Computed values

Calculations on Ag single atom on suspended monolayer h-BN containing a four-atom vacancy cluster (B + 3 nearest neighbours) with r2SCAN+rVV10 (remark: this method missed its lab check) yield a binding energy (at its deepest site, against the free atom, positive if bound) of 1.01 eV, an energy relative to the free atom (at the transition state for passing through) of -0.94 eV, an energy relative to bulk Ag (at its deepest site) of 2.16 eV, an energy relative to bulk Ag (at the transition state for passing through) of 2.22 eV, an energy relative to an adatom on the pristine sheet (at its deepest site) of -0.71 eV and an energy relative to an adatom on the pristine sheet (at the transition state for passing through) of -0.65 eV.
With ωB97M(2)//PBE0-D3(BJ), we obtain for the gas-phase reaction WO2I2 + NH3 → WO2I(NH2) + HI (remark: not checked against measurements) a reaction enthalpy at 298 K of 40.9 kJ/mol.
Calculations on a C atom (bonded to 3 F and C) of intact adsorbed CF3COOH on bare, unpassivated (0001) surface of the α polymorph of Al2O3 (coverage 0.73 × 10¹⁴ cm⁻²) with r2SCAN on r2SCAN+rVV10 geometries (remark: at best metastable, as a reacted form is lower; a bond of the surface opens; less sure, as electrons probably drifted into a level that the hole pulls down) yield a Bader charge of C (with the core hole, counting its charge) of 0.89 e and an adsorbate's gain of Bader electrons with the core hole (which overstates the charge transfer) of 0.32.
With r²SCAN, we obtain for a Ga atom (bonded to 5 O; 3.26 Å from the defect) at interstitial H (charge +1; as a hydroxyl; nearest metals Ga at 2.3 Å, Ga at 2.5 Å, Zn at 2.7 Å, Ga at 3.3 Å and In at 3.3 Å) in amorphous indium gallium zinc oxide with an atomic ratio of In:Ga:Zn = 2:1:2 (remark: not checked against measurements; a learned potential made the glass; includes a lasting rearrangement of the glass; without the cell's charged background, about 0.2 eV higher per unit of positive charge; with the core hole its sign may differ) an initial-state Ga 1s binding-energy shift (relative to its element's mean in the defect-free film) of 0.08 eV and an initial-state Ga 1s binding-energy shift (relative to the same atom without the defect) of 0.11 eV.
Calculations on an O atom (bonded to 2 Ga and 1 Zn; 3.76 Å from the defect) at interstitial H (charge +1; as a hydroxyl; nearest metals Ga at 2.3 Å, Zn at 2.5 Å, Zn at 2.9 Å, In at 3.0 Å and In at 3.1 Å) in amorphous indium gallium zinc oxide with an atomic ratio of In:Ga:Zn = 2:2:1 with r²SCAN (remark: such values missed their lab check; a learned potential made the glass) yield a quadrupole coupling C_Q of ¹⁷O of 5.07 MHz and a field-gradient asymmetry η of 0.33.
With HSE06 on r2SCAN geometries, we obtain for the nearest metal to an H on metal at an O vacancy holding one H (charge -1; with two electrons trapped on metals) in amorphous indium gallium zinc oxide with an atomic ratio of In:Ga:Zn = 1:1:4 (remark: such values missed their lab check; a learned potential made the glass; most sites may ionize in a larger cell; some sites include a lasting rearrangement of the glass; most sites are probably less stable than at charge +1) a size of the quadrupole coupling C_Q of ⁷¹Ga (highest of 4 sites where that is Ga) of 24.7 MHz and a scatter (1σ) of the size of the quadrupole coupling C_Q of ⁷¹Ga (over 4 sites where that is Ga) of 5.6 MHz.
With ωB97M(2)//PBE0-D3(BJ), we obtain for the gas-phase reaction N2O → N2 + O (remark: not checked against measurements) a reaction enthalpy at 298 K of 165.2 kJ/mol.
Calculations on a Cl atom (in Cl5Si2; bonded to Si; Cl-Si 2.07 Å; one of 4 alike) of reacted Si2Cl6 (split into Cl5Si2 (on Si) and Cl (on Si)) on pristine p(2×2)-reconstructed Si(100) with buckled dimers (coverage 0.85 × 10¹⁴ cm⁻²) with r2SCAN ΔSCF on r2SCAN+rVV10 geometries (remark: its lab check passed, but had no case like this; other products may be lower) yield a core-level Cl 2p3/2 binding energy (from the vacuum level of the adsorbate-free surface, calibrated to one measured line) of 204.81 eV.
With r2SCAN with HSE06 band edges + a polaron self-interaction correction, we obtain for an interstitial Ti atom (Ti_i) in cubic In2O3 (remark: a lower state may be missing; an unsure finite-size correction) a zero phonon line (hole capture at charge +3) of 1.74 eV, a relaxation energy (hole capture at charge +3) of 0.99 eV, a mean phonon energy (hole capture at charge +3) of 59 meV, a lower bound on the Huang Rhys factor (hole capture at charge +3) of 16.9, a classical barrier to nonradiative capture (hole capture at charge +3) of 0.14 eV and an emission width at 300 K (hole capture at charge +3) of 0.63 eV.
With r2SCAN+rVV10, we obtain for a brookite (TiO2)_8 cell with 1 O missing and 1 Mg occupying Ti positions (lowest-energy configuration found, zero stress, space group P1) (remark: not checked against measurements; the brookite cell's phonons weren't tested) a shortest lattice constant of 5.178 Å, a middle lattice constant of 5.570 Å, a longest lattice constant of 9.358 Å, a volume per formula unit of 33.67 Å³ and a largest displacement from an ideal site of 0.90 Å.
Calculations on the reaction Si-H + CH3OH → Si-OCH3 + H2 of one molecule with one Si-H bond in hydrogenated amorphous silicon carbonitride (a-SiCN:H, 39 at.% H, Si36N22C28H54 cell) (at one 1.5 Å bond picked for a low transition state, with the attacked Si bonded to 2 H, 1 N and 1 C, and the leaving H to 1 Si, with the molecule beside it, before it reacts) with r2SCAN+rVV10 (remark: the glass is a bond-switching model) yield a distance from the attacked Si to the leaving H of 1.49 Å, a distance from the attacked Si to the molecule's O of 3.44 Å, a distance from the molecule's O to the transferred H of 0.97 Å and a distance from the leaving H to the transferred H of 2.65 Å.
With TASK, we obtain for O vacancy with added N near the amorphous SiO2/amorphous InGaZnO4 interface (a-InGaZnO4 side of interface 1, d = 1.3 Å) (remark: one site in one model; shallow levels aren't counted; the passivant doesn't stay bonded at the defect; includes a wider rearrangement of the stack) a stable charge with the Fermi level at the VBM of amorphous InGaZnO4 of 4 e and a stable charge with the Fermi level at the CBM of amorphous InGaZnO4 of -1 e.
With PBEsol (partly with r2SCAN force constants) + T-matrix and Boltzmann transport, we obtain for an interstitial Si atom (Si_i) in zinc-blende GaAs (space group No. 216) ([defect] = 1×10²⁰ cm⁻³, q = +2, ignoring scattering from mobile carriers) (remark: the same calculation in r2SCAN missed its lab check on dopants that give free carriers; the defect's scattering is probably a little low; from a small supercell, whose images affect the defect strongly) a reduction of the lattice thermal conductivity at 300 K of 33 % and an added thermal resistivity at 300 K of 14 m K/kW.
With r²SCAN, we obtain for an O atom (bonded to 3 In and 1 Zn; 3.36 Å from the defect) at an O vacancy holding two H (charge +2; as one H on metal and a hydroxyl; the missing O was bonded to 2 In and 2 Zn; nearest metals In at 2.0 Å, Zn at 2.2 Å, In at 2.4 Å, Zn at 2.7 Å and Zn at 3.1 Å) in amorphous indium gallium zinc oxide with an atomic ratio of In:Ga:Zn = 3:1:1 (remark: not checked against measurements; a learned potential made the glass; without the cell's charged background, about 0.2 eV higher per unit of positive charge; with the core hole its sign may differ) an initial-state O 1s binding-energy shift (relative to its element's mean in the defect-free film) of -0.12 eV and an initial-state O 1s binding-energy shift (relative to the same atom without the defect) of 0.07 eV.
With rev-vdW-DF2, we obtain for the band of the C-H stretch of CH2 bonded to C and N (the 2nd highest in wavenumber of 3 such; 3 modes per cell) at the reacting site after the step Hf(NEtMe)4 → Hf(NEtMe)3* + NEtMe* on pristine (0001) face of beta-Si3N4 (simulation cell of 1.5 nm²) (remark: the product may have lower forms) a mean length of the stretching bonds of 1.105 Å.
With r2SCAN+rVV10, we obtain for TaCl5 adsorbed on fluorinated monoclinic HfO2(001), with 7.6 bridging F per nm² (coverage 0.95 per nm², intact) (remark: not checked against measurements; one of several forms of this termination; the surface is metastable, as it has a lower form) an adsorption energy (negative if bound) of -1.86 eV.